Calculated properties

reaction Ru(EtCp)(dmpd)* → Ru(dmpd)* + (EtCp)* on Ru(0001) precovered with 1.3 (EtCp) per nm², 1.59 nm² cell, dmpd: 2,4-dimethylpentadienyl by RPBE//rev-vdW-DF2 (remark: DFT didn't follow the whole path; the saddle is mainly another motion than the bond's breaking; the reactant is unbound in this method, so this means little) -> Ea from the adsorbed reactant 1.53 eV
reaction Mo(N(CH3)2)(NH3)* → Mo(N(CH3)2)* + NH3* on Mo/N-terminated β-Mo2N(001) by rev-vdW-DF2 (remark: this method missed its lab check) -> Ea from the adsorbed reactant 0.68 eV